Computed values

DFT-HSE06 gives Li2In4Bi2Se3S in C2 an E_mix (ref. LiIn2BiSe2 and LiIn2BiS2, both I-4m2) of 0.143 meV/atom.